First-principles data

Task: estimate the r2SCAN result for the Hf-Ga-Al compound HfGa2Al (space group P4/mmm).
Answer: formation enthalpy -0.38 eV atom⁻¹